First-principles data

According to optB88-vdW//rev-vdW-DF2, SiCl$_4$ adsorbed on Si-terminated Mo$_3$Si(110) precovered with 5.9 I per nm² (A = 1.35 nm²) (remark: the same calculation in rev-vdW-DF2 missed its lab check on clean surfaces) has an E$_{ads}$ (negative if bound) of -0.43 eV and an E$_{ads}$ − E$_{ads}$(clean surface), positive if weaker of 0.11 eV.

According to unimolecular rate theory on ωB97M(2)//PBE0-D3(BJ), gaseous RhCl(PF3)2 (partial pressure 10 Pa in 100 Pa of N$_2$) (remark: the same calculation in ωB97M-V missed its lab check on main-group rates; faster routes may be missing) has a log10 of an upper bound on the total one-step unimolecular decomposition rate in s⁻¹ at 100 °C of -12.8, a log10 of an upper bound on the total one-step unimolecular decomposition rate in s⁻¹ at 200 °C of -5.8, a log10 of an upper bound on the total one-step unimolecular decomposition rate in s⁻¹ at 300 °C of -1.3 and a log10 of an upper bound on the total one-step unimolecular decomposition rate in s⁻¹ at 400 °C of 1.9.

According to rev-vdW-DF2, an ordered monolayer of the carboxylic acid C3H6O2 (R-COOH → RCOO* + ½ H2, R = ethyl) on bare Au(111) (3.92 molecules per nm², 2 per cell) (remark: this kind of calculation missed its lab check; such changes were mostly too negative; without the herringbone reconstruction) has a change in work function after coating (Δφ) of -0.88 eV.

At the r2SCAN+rVV10//rev-vdW-DF2 level, CH3 adsorbed on Mo(321) precovered with 2.4 (Cp) per nm² (1.67 nm² cell) (remark: the same calculation in rev-vdW-DF2 missed its lab check on clean surfaces; the layer has a lower arrangement that the search missed; the clean surface was searched harder than the layer; the clean surface's cell may differ in width) shows an E$_{ads}$ − E$_{ads}$(clean surface), positive if weaker of 0.43 eV.

According to ωB97X-D3(BJ), the reactant complex of the gas-phase protolysis Ir(hfac)(CO)2 + HCOOH → Ir(HCOO)(CO)2 + Hhfac (singlet; Hhfac: hexafluoroacetylacetone (enol), hfac: hexafluoroacetylacetonate) has a H–O distance (bond formed in the reaction) of 1.56 Å and a Mayer bond index of the H-O bond that the reaction creates of 0.17.

At the optB88-vdW//rev-vdW-DF2 level, Co(tmeda)Cl$_2$* + SiI$_3$* → Co(tmeda)Cl* + SiClI$_3$* on the Co/Si-terminated CoSi$_2$(110) surface (tmeda: tetramethylethylenediamine) (remark: this method puts whole depositions too far uphill) shows a Δ$_r$E for separately adsorbed species of 0.45 eV.

According to DD-r2SCAN, the V$_{Te}$–H$_{i}$ pair in zinc-blende CdTe (most stable configuration of each charge state) (remark: not checked against measurements) has a charge-state -1 relaxation volume, Fermi level pinned to the valence band edge of -40.7 Å³, a relaxation volume in charge state -1 with the Fermi level at the conduction band minimum of -54.0 Å³, a biaxial strain coefficient of the defect formation energy ((001) plane, tensile positive), lowest value over all orientations, charge state -1, Fermi energy at the valence-band edge of 25 meV/%, a maximum dE_f/dε over defect orientations for biaxial tensile strain in the (001) plane, q = -1, E$_F$ at the VBM of 161 meV/%, a strain derivative of the defect formation energy for uniaxial stress along [110] (tensile strain positive), charge state -1, E$_F$ at the VBM, minimum over defect orientations of 12 meV/% and a strain coefficient of the formation energy (tension positive) for uniaxial loading along [110] with free lateral relaxation, most positive over orientations, charge -1, Fermi level at E$_V$ of 82 meV/%.

At the binary-encounter-Bethe (BEB) theory on Hartree-Fock orbitals with an ωB97M-V threshold level, gaseous AlCl3(SMe2) (name: trichloro(dimethyl sulfide)aluminium) (remark: this method missed its lab check) shows a peak value of the total electron ionisation cross-section Q$_{ion}$ of 20.3 Å².

According to r2SCAN-D4/SMD//B3LYP-D4, the cleavage of the Ge–Ge bond in the Ge cluster model Ge(GeH$_3$)$_3$-GeH$_3$ by aqueous NH$_2$O⁻ (3 additional explicit water molecules, 1 M etchant, direct pathway without adduct formation) (remark: this method missed its lab check) has a reactant-complex free energy at 25 °C, referenced to the free reactants of 25.5 kJ mol⁻¹, a Gibbs free energy change from the separated reactants to the bond-cleaved intermediate bearing a new group on the central atom at 25 °C of 90.8 kJ mol⁻¹, a ΔG‡(TS2, H transfer) measured from the separated reactants at 25 °C of 123.0 kJ mol⁻¹ and a ΔG of the product complex vs. separated reactants (25 °C) of 60.7 kJ mol⁻¹.

According to PBEsol on r2SCAN geometries, the point defect Nb$_{Zr}$ in ZrB$_2$ in P6/mmm (remark: not checked against measurements; may not be converged with the cell's size) has a heat of solution of niobium (references: bulk Nb and bulk Zr) of 0.84 eV.

According to GGA-PBEsol, the point defect C$_{Al}$ in alpha-Al$_2$O$_3$ in R$\bar{3}$c (net charge -1 e) has a minimum carbon–oxygen separation r$_{min}$ of 1.28 Å, a spring constant for stretching between carbon and the closest oxygen atom of 34.2 eV/Å², a C–O distance to the 2nd nearest O atom of 1.97 Å, a C–O stretching force constant for the 2nd nearest O atom of -0.6 eV/Å², an interatomic distance r(C–O) to the 3rd closest O atom of 2.17 Å and a C–O stretching force constant for the 3rd nearest O atom of 0.3 eV/Å².

According to r2SCAN+rVV10, Al(100) + 9.4 Br/nm² (adsorbed on the bare surface) (cell area 1.27 nm²) (remark: a rebuilt layer, which a real surface needn't reach) has a Q$_{Bader}$ (mean, before modification) of surface Al that ends up bonded to 1 added Br of 0.00 e, a q_Al from Bader analysis, averaged over surface Al with 1 bonded added Br, after modification of 0.25 e, an avg. Al-Al back bond length, surface before modification, intact bonds, surface Al with 1 added Br of 2.843 Å and a mean bond distance from surface Al carrying 1 added Br to its back-bonded Al neighbours, intact bonds, after modification of 2.794 Å.

According to GGA-PBEsol, the band of the Si-O stretch of O bonded to Hf and Si (mixed with the Hf-O stretch of O bonded to Hf and Si; one mode per cell) at the reacting site before the step O-Hf(OMe)3* → O-HfH(OMe)2* + H2C=O (earlier: Hf(OMe)4 monomer binds at O-H and loses OMe as MeOH) on alpha-cristobalite SiO$_2$ (101) surface carrying 4.9 × 10¹⁴ single silanols/cm² (simulation cell of 1.6 nm²) has a mean length of the bonds involved in the stretch of 1.614 Å.

At the r²SCAN level, ZnSe (F-43m) with 6.25% of the Zn atoms replaced by Li (1.4×10²¹ cm⁻³) (periodic doping, neutral charge state, lattice vectors held at pristine r2SCAN values, -43m symmetry at the dopant) (remark: not checked against measurements) shows an average Li nearest-neighbor distance of 2.479 Å, a magnitude of the Li off-centring from the lattice site of 0.00 Å and an average distance from the original host atom to its nearest neighbors before substitution of 2.454 Å.

At the r2SCAN on HSE06 geometries level, the Sb$_{Sn}$–Zn$_{Sn}$ pair in rutile SnO$_2$ in P4$_2$/mnm (charge +1, spin 1, about C1 symmetry, nucleus: Sn with 6 O at 2.00 to 2.16 Å, 2.16 Å from the atom with the most spin, mean of 2 alike) shows a Voronoi spin population of the atom of -0.007 electrons.

According to r2SCAN on HSE06 geometries, the C$_{O}$–C$_{O}$ pair in monoclinic ZrO$_2$ in P2$_1$/c (q = -1, S = 1/2, 4-fold and 3-fold coordinated O sites with mean Zr–O distances of 2.21 and 2.09 Å, approximate C1 symmetry) (remark: this charge is never the stable one) has a total spin-up minus spin-down population of the C atoms of 0.54 electrons, a total spin-up minus spin-down population of the O atoms of 0.16 electrons and a total spin-up minus spin-down population of the Zr atoms of 0.30 electrons.

According to r²SCAN, the point defect Pt$_{Os}$ in OsAl in Pm$\bar{3}$m (rich limits from the elemental reference phases or the onset of spontaneous vacancy formation, neglecting secondary compound phases) (remark: not checked against measurements) has a solution energy of Pt under Os-rich conditions, relative to bulk Pt of -1.70 eV and a solution energy of Pt under Al-rich conditions, relative to bulk Pt of -2.59 eV.

According to HSE06, the point defect B$_{O}$ in ferroelectric LiTaO$_3$ (atoms exchanged with reservoirs of the pure elements) (remark: an unsure finite-size correction; not checked against measurements) has a defect formation energy at mid-gap of 0.44 eV.

According to r2SCAN+rVV10, the Ni_3 cluster on the clean wurtzite ZnO(10$\bar{1}$0) surface (most stable configuration found, no reaction with the surface) (remark: this method missed its lab check; rests on an intact structure that is metastable against reacting with the surface) has a formation energy per atom relative to the bulk metal of 1.63 eV and a cluster binding energy per atom with respect to atoms in vacuum (> 0 if bound) of 3.22 eV.

At the HSE06 on r2SCAN geometries level, BAs (F-43m) with Be on 1.56% of the B sites (5.7×10²⁰ cm⁻³) (periodic array of neutral dopants, at the undoped r2SCAN lattice, no spin-orbit coupling) (remark: this method missed its lab check) shows a Drude effective mass for an equal density of holes in the rigid bands of the undoped host of 0.334 m_0 and an unscreened intraband plasma energy ħω_p of the dopant-free host with the Fermi level rigidly shifted to the same hole density of 1.53 eV.

At the PBEsol on HSE06 geometries level, the point defect Rh$_{i}$ in 4H-SiC (4H polytype, charge +1, spin 1, about C3v symmetry, nucleus: C with 4 Si at 1.85 to 2.04 Å and 1 Rh at 2.19 Å, 2.19 Å from the atom with the most spin, mean of 3 alike) (remark: the ground state is unsure) shows a carbon-13 contact hyperfine coupling of 12.3 MHz, an anisotropic ¹³C HFC A$_{aniso}$ (A∥ = A$_{iso}$ + 2A_aniso) of 2.97 MHz and a Voronoi spin population of the atom of 0.052 electrons.

At the harmonic transition-state theory on RPBE//rev-vdW-DF2 level, the reaction Rh(EtCp)(cod)* → Rh(cyclo[CH2CH2CHCHCH2CHCHCH])(EtCp)* + H* on Rh(211) precovered with 7.3 CO per nm² (1.78 nm² cell, cod: 1,5-cyclooctadiene) (remark: the saddle has no imaginary mode on a rigid slab; may be too fast, as any rise to the separated fragments isn't counted) shows a log10 of the reactive uptake coefficient at 300 °C, excluding site blocking by the layer of -39.5.

According to r2SCAN+rVV10, a bilayer of ZrSSe (S-Zr-Se from the bottom) on HfSe2 with its upper layer shifted 1/6 of the cell's long diagonal from AbC CaB stacking (sites lettered from the bottom, anions in capitals, strained to a common lattice, AbC AbC is at 1/3) (remark: not checked against measurements) has an interlayer sliding energy measured from the AbC AbC registry of 50.02 meV per unit cell, a d$_{int}$ (distance between the layers' facing atomic planes) of 3.406 Å and an electrostatic potential of the top vacuum region relative to the bottom one of -97.9 mV.

At the r²SCAN level, gallium vacancy near the heterointerface of pseudomorphic Al$_{0.25}$Ga$_{0.75}$N grown on GaN(0001) (6.1 Å into the Al0.25Ga0.75N from interface 2, the N face, (000-1), of GaN against Al0.25Ga0.75N, at a site bonded to 4 N, Fermi level at the VBM of GaN, against α-Ga) (remark: one site in one model; the defect moves or rebonds away from this site; includes a wider rearrangement of the stack; not converged with the cell's size; not checked against measurements) shows a formation energy (q = +4) of 8.09 eV and a formation energy (q = +3) of 7.56 eV.